bare Cu(111), reaction Hf(NMe2)4 → Hf(NMe2)3* + NMe2* (Hf(NMe2)4 = tetrakis(dimethylamido)hafnium) at a full inhibitor layer of trichloro(propyl)silane (bound by Si(nPr)Cl3 → SiC3H7Cl2* + Cl*; 2.0 per nm²), 1.48 nm² cell, gas at 10 Pa by transition-state theory on rev-vdW-DF2//r²SCAN+rVV10 (remark: not checked against measurements; the inhibitors move aside, over an unknown barrier; with estimated vibrations) => log10 of the rate constant from the adsorbed state in s⁻¹ at 250 °C 1.0